Simulation summary

AsO7VZn2 [C2/m]
functional: SevenNet-l3i5 (machine-learned potential)
volume per atom: 13 Å³ per atom

ordered Sc0.5In0.5N [P4/mmm]
functional: PBEsol
volume per atom: 12 Å³ per atom